{"formula": "GeSnSSe", "sg": "R3m", "case": "+2% biaxial strain in the (0001) plane, other dimensions held", "xc": "HSE06", "computed energy gap [eV]": 0.4}